Calculated properties

Formula	Symmetry	System	Method	Result
RaBaOSe	P4/nmm	-	DFT-r2SCAN	calculated band-gap energy 2.57 eV
Sc6FeCo	Amm2	-	DFT-PBEsol	density 4.12 g cm⁻³; D(EF) 1.12 per eV per atom
ordered K0.5Na0.5Cl	I4_1/amd	-	DFT-HSE06	calculated minimum direct band gap 6.45 eV
TlNi2Se2	I4/mmm	spin-paired calculation	DFT-r2SCAN	incompressibility 47 GPa
SrHg2	P6/mmm	-	DFT-r2SCAN	incompressibility 37 GPa
Ce3Al2Si4	Amm2	-	DFT-PBE	enthalpy of formation -0.61 eV/atom
K2CdSiS4	Pmmn	-	DFT-HSE06	calculated minimum direct band gap 3.75 eV; density 2.35 g cm⁻³
Ta6IrSi2	I4/mcm	-	DFT-PBE	density 14.66 g cm⁻³; energy relative to competing phases 44 meV per atom; cohesive energy 7.78 eV/atom; D(EF) 0.61 per eV per atom